Formula; Symmetry; Theory; Remark; net spin moment [μ_B/atom]
Li2SrCaGa2N4; P21/c; r2SCAN; -; 0.00
Ir5Os4; I4/mmm; r2SCAN; -; 0.00
AlGa2GeN5Zn; P1; r2SCANh; -; 0.00
Li12Al13O26; P1; r2SCAN; the magnetic order is undecided; 0.02